{"formula": "ordered ScHf0.5Ti0.5RuCo", "sg": "P4mm", "case": "under +3.38% shear between [001] and [110]", "xc": "DFT (r2SCAN)", "magnetic moment [μB per atom]": 0.10}
{"formula": "ordered CeSeBr0.5Cl0.5", "sg": "P-4m2", "case": "uniaxially strained by +1% along [001]", "xc": "OFR2", "magnetic moment [μB per atom]": 0.33}
{"formula": "Cu3 Fe6 Ni2 Pd1", "sg": "P4/mmm", "xc": "DFT (r2SCAN)", "magnetic moment [μB per atom]": 1.60}
{"formula": "Fe4Co2PtNi3", "sg": "Amm2", "case": "at 6 GPa", "xc": "DFT-PBEsol", "magnetic moment [μB per atom]": 1.53}
{"formula": "FeCo2Rh", "sg": "Pnma", "xc": "hybrid DFT (HSE06)", "remark": "doubtful: it relaxed to a cell whose proportions differ from the given one's by over 8%", "magnetic moment [μB per atom]": 2.07}
{"formula": "Br2 Cl4 H1 Os1", "sg": "C2/m", "case": "under biaxial strain of -3% in the (100) plane", "xc": "HSE06+D3", "magnetic moment [μB per atom]": 0.38}
{"formula": "Nb2 Pt1 V1", "sg": "P42/mmc", "case": "FM", "xc": "optB86b-vdW", "magnetic moment [μB per atom]": 0.08}
{"formula": "Fe1 Ni4 Pd4 Pt1 Ti2", "sg": "P1", "case": "keeping the Mn2FePtNi4Pd4 lattice", "xc": "DFT-PBEsol", "magnetic moment [μB per atom]": 0.41}
{"formula": "Ni3 Si2 Ti1", "sg": "P-6m2", "case": "keeping the VNi3Si2 lattice", "xc": "DFT (r2SCAN)", "magnetic moment [μB per atom]": 0.11}
{"formula": "CrCoPt6", "sg": "P4mm", "case": "-2% biaxial strain in the (001) plane", "xc": "r²SCAN+rVV10", "magnetic moment [μB per atom]": 0.00}
{"formula": "VTe", "sg": "Cmcm", "case": "+2.4% uniaxial strain along [100]", "xc": "hybrid DFT (HSE06)", "magnetic moment [μB per atom]": 0.00}
{"formula": "Ag1 F6 Li1 V1", "sg": "P312", "case": "keeping the NaLiVF6 lattice", "xc": "DFT-PBEsol", "magnetic moment [μB per atom]": 0.11}
{"formula": "Co5 Fe2 Ni1", "sg": "I4/mmm", "xc": "BEEF-vdW", "magnetic moment [μB per atom]": 1.76}
{"formula": "CuRhF6", "sg": "P-31c", "xc": "DFT (r2SCAN)", "magnetic moment [μB per atom]": 0.25}
{"formula": "B6 Mn2 Y1", "sg": "Immm", "xc": "DFT (r2SCAN)", "magnetic moment [μB per atom]": 0.39}
{"formula": "As1 Mn1 Sr1 Zn1", "sg": "P4/nmm", "xc": "DFT (r2SCAN)", "magnetic moment [μB per atom]": 0.55}
{"formula": "LaIrCoO6", "sg": "P312", "xc": "GAM", "magnetic moment [μB per atom]": 0.33}
{"formula": "F6 Ti1 Y1", "sg": "Fm-3m", "xc": "SCAN+rVV10", "magnetic moment [μB per atom]": 0.12}
{"formula": "Br2 I1 V1", "sg": "Ama2", "case": "AFM ↑↑↓↓", "xc": "DFT (LDA)", "magnetic moment [μB per atom]": 0.00}
{"formula": "Mn3B7O13Br", "sg": "F-43c", "case": "spins 120° order", "xc": "PBEsol+U", "magnetic moment [μB per atom]": 0.00}
{"formula": "CoRu5Sn6", "sg": "C2/m", "case": "+2.4% biaxial strain in the (001) plane, other dimensions held", "xc": "DFT-PBEsol", "magnetic moment [μB per atom]": 0.26}
{"formula": "manganese selenide", "sg": "P63/mmc", "xc": "WC", "magnetic moment [μB per atom]": 0.00}
{"formula": "Cs4 Ir1 S4", "sg": "C2/m", "case": "uniaxially strained by -1.5% along [100]", "xc": "HLE17", "remark": "not the ground state", "magnetic moment [μB per atom]": 0.33}
{"formula": "Fe8 Mn1 Ni3", "sg": "Pmmm", "case": "2.5 GPa", "xc": "hybrid DFT (HSE06)", "magnetic moment [μB per atom]": 2.54}